Simulation summary

We ran DFT (r2SCAN) on ordered Sn0.5Si0.25Ge0.25O2 in I-4m2 and found that its compression modulus is 214 GPa.

We ran LAK on the (110) surface of cubic BAs in F-43m (6.8 Å film) (remark: doubtful: it includes the strain energy of another functional's geometry) and found that its E_surf is 1.59 J/m^2.

We ran DFT (PBEsol) on a neutral vacant scandium site (Vac_Sc) in NScZr3 in Pm-3m (35-atom simulation cell) and found that its density of states within about 0.4 eV of the Fermi energy is 0.873 states/eV per atom.

When the (110) surface of LiNi2Si in Fm-3m (7.7 Å film) is calculated with mBEEF, the electron work function is 4.13 eV.

We ran SCAN+rVV10 on the (100) surface of CaRh2Si2 in I4/mmm (6.1 Å film) (remark: doubtful: it includes the strain energy of another functional's geometry) and found that its E_surf is 2.00 J/m^2.

We ran hybrid DFT (HSE06) on the (110) surface of Co4MnPd in P2/m (4.4 Å thick) (remark: doubtful) and found that its near-EF spin polarization is 0.29 %.

We ran DFT (LDA) on Ge6InSi4Sn5 in P1 (distant dopant pair) (remark: doubtful: it includes the strain energy of another functional's geometry) and found that its energy of the pair relative to the two isolated defects is 0.176 eV.

We ran optB88-vdW+U on a gadolinium dopant on a ruthenium site (Gd_Ru) in B2 AlRu in Pm-3m (with 6.25% gadolinium) and found that its density of states within about 0.4 eV of the Fermi energy is 0.693 states/eV per atom, its near-EF spin polarization is -0.36 %, its net spin magnetic moment per cell is 7.032 μB and its largest local spin magnetic moment μ_spin is 6.910 μB.

We ran r2SCAN+D3(BJ)-ATM on a neutral La vacancy in LaAuS2 in Pbcm (32-atom cell, from the pure elements) and found that its E_form is 8.71 eV.

We ran LAK on ordered Hf0.25Zr0.5Ti0.25SiO4 in P-4m2 (remark: doubtful: it includes the strain energy of another functional's geometry) and found that its formation energy per atom is -3.39 eV per atom.

We ran hybrid DFT (HSE06) on BaMnPtO6 in P312 and found that its largest local spin magnetic moment μ_spin is 2.668 μB.

When a neutral Cr-on-La antisite in LaCrF6 in Fm-3m (32-atom cell, from the pure elements) is calculated with hybrid DFT (HSE06), the E_form is 7.88 eV.

We ran r2SCAN+D3(BJ) on Ge substituting for B (site 2 of 2) in BS2 in P21/c (1 in 8) and found that its substitution energy E_sub is 1.64 eV.

When Te substituting for I in a sheet of AcFI2 (1 in 18) is calculated with hybrid DFT (HSE06), the conduction band minimum below the vacuum level is 5.52 eV.

We ran HISS on Hf substituting for Zr in Zr2Fe2In in P4/mbm (1 in 12) (remark: doubtful: the cells may be in different spin or electronic states, so their differences needn't come from the stated change) and found that its density of states within about 0.4 eV of the Fermi energy is 0.418 states/eV per atom, its near-EF spin polarization is 11.86 %, its net spin magnetic moment per cell is 25.55 μB and its largest local spin magnetic moment μ_spin is 3.149 μB.

When the (001) surface of Co5Ga6 in Immm (12.0 Å film) is calculated with hybrid DFT (HSE06), the density of states within about 0.2 eV of the Fermi energy is 0.267 states/eV per atom.

We ran rVV10 on a neutral vacant sulfur site (Vac_S) in SSeZr in P2/m (24-atom simulation cell) (remark: doubtful: the moment doesn't fit the electron count, so bands are partly filled on this k-mesh) and found that its net spin magnetic moment per cell is 1.444 μB and its largest local spin magnetic moment μ_spin is 0.151 μB.

When Ga4MgYb in P-6m2 is calculated with SevenNet-0 (machine-learned potential) (remark: without LO-TO splitting), the highest phonon wavenumber at q = 0 (without LO–TO splitting) is 153 cm⁻¹.

When a sulfur dopant on an oxygen site (S_O) in NbOZr3 in Pm-3m (on 1 of 8 sublattice sites) is calculated with r2SCAN+SOC, the density of states within about 0.4 eV of the Fermi energy is 0.751 states/eV per atom.

When a nitrogen dopant on an oxygen site (N_O) (site 3 of 3) in Ir3O8Sr2 in C2/m (on 1 of 16 sublattice sites) is calculated with vdW-DF-cx (remark: doubtful: it includes the strain energy of another functional's geometry), the substitution energy E_sub is 2.36 eV.

When the (11-20) surface of Al3CoNiRh in P3m1 (8.2 Å thick) is calculated with hybrid DFT (HSE06) (remark: doubtful: it includes the strain energy of another functional's geometry), the E_surf is 1.97 J/m^2.

We ran DFT (LDA) on Li6P2Te3Se5 in P1 (remark: doubtful: it includes the strain energy of another functional's geometry) and found that its formation energy per atom is -0.64 eV per atom.

We ran hybrid DFT (HSE06) on a fluorine dopant on a sulfur site (F_S) (site 3 of 3) in enargite-type Cu3S4Sb (on 1 of 16 sublattice sites) (remark: doubtful: it includes the strain energy of another functional's geometry) and found that its substitution energy E_sub is -1.33 eV.

We ran DFT (r2SCAN) on the (100) surface of Cu5GePt2 in Pbam (10.5 Å thick) and found that its ⟨dNN⟩ is 2.485 Å, its film thickness (nucleus to nucleus) is 9.841 Å and its shortest interatomic distance is 2.413 Å.

We ran r2SCAN+SOC on Zr2V3Cr in R-3m and found that its density of states within about 0.4 eV of the Fermi energy is 1.309 states/eV per atom.

We ran Stillinger-Weber (force field) on Cd4ZnSe2Te3 in Imm2 and found that its lowest ω_opt(Γ) (< 0 if imaginary) is 42.14 cm⁻¹.

When Cu2GeSSe2 in Cm is calculated with hybrid DFT (HSE06), the theoretical largest gap near EF is 1.129 eV and the theoretical HOMO-LUMO gap is 1.129 eV.

When a zirconium dopant on an yttrium site (Zr_Y) in GaRh2SiY in P4/nmm (on 1 of 8 sublattice sites) is calculated with DFT (PBEsol), the density of states within about 0.4 eV of the Fermi energy is 0.486 states/eV per atom.

When a manganese dopant on a titanium site (Mn_Ti) in As3Ti4 in I-43d (on 1 of 16 sublattice sites) is calculated with DFT (LDA), the density of states within about 0.4 eV of the Fermi energy is 0.813 states/eV per atom, the near-EF spin polarization is -1.47 %, the net spin magnetic moment per cell is 3.719 μB and the largest local spin magnetic moment μ_spin is 3.518 μB.

We ran r2SCAN0 on Cd5MgS2Te4 in Cm and found that its theoretical largest gap near EF is 2.115 eV and its theoretical HOMO-LUMO gap is 2.115 eV.

When the (0001) surface of BaPb3 in R-3m (22.9 Å film) is calculated with DFT (PBEsol), the electron work function is 3.16 eV.

When the (001) surface of MoO2Rb2S2 in C2/c (12.7 Å thick) is calculated with sX-LDA, the theoretical band gap Eg is 2.94 eV.